Computed values

Task: estimate the r²SCAN+rVV10 result for a single Cu adatom on Cu(111) with a quarter monolayer of I (remark: this method missed its lab check on metal adatoms; the added element's arrangement is assumed).
Answer: ΔE_ads from the free atom (negative = exothermic) -3.570 eV

Q: What does DFT-PBEsol give for a lone H ad-atom on W(110) (remark: not checked against measurements)?
A: The ΔE_ads from the free atom (negative = exothermic) is -3.219 eV.